Simulation summary

compound, symmetry, system, theory, remark, formation energy [eV]
Bi4S3Te3, "P1, No. 1", "V_{Te}^0 defect (next to 6 Bi), 30 atoms per supercell, pure elements as reference", PET-OMat-S+D3(BJ) (machine-learned potential), -, 1.74
Sb2Se2Te, R-3m, "neutral Sb vacancy, 35-atom cell, from the pure elements", PBE+D3, doubtful: it includes the strain energy of another functional's geometry, 1.40
Si2CGe, "R3m, No. 160", "V_{C}^0 defect, 28 atoms per supercell, pure elements as reference", PET-MAD-S 1.6 (machine-learned potential), -, -0.62
MoWS3Te, "P3m1, No. 156", "Mo_{S}^0 defect (site 3 of 3), 24 atoms per supercell, pure elements as reference", rev-vdW-DF2, -, 5.65
LaScSi2O7, C2, "neutral La interstitial, 33-atom cell, from the pure elements", r²SCAN, -, 3.76
CaSO4, Pmn21, "neutral Ca vacancy, 24-atom cell, from the pure elements", PBE+D3(BJ), doubtful: it includes the strain energy of another functional's geometry, 11.04
MoTiC2, "R-3m, No. 166", "V_{Ti}^0 defect, 28 atoms per supercell, pure elements as reference", PET-OMat-S (machine-learned potential), -, 4.86
Ti5C2N3, "R-3m, No. 166", "V_{Ti}^0 defect (site 2 of 3), 40 atoms per supercell, pure elements as reference", GGA-PBE, doubtful: it includes the strain energy of another functional's geometry, 3.95